{"formula": "HgCdTe2", "sg": "R3m", "xc": "r2SCAN meta-GGA", "net magnetization [μB/atom]": 0.00}
{"formula": "BaGeO3", "sg": "P6_3/mmc", "xc": "HSE06 hybrid DFT", "calculated energy band gap [eV]": 5.64}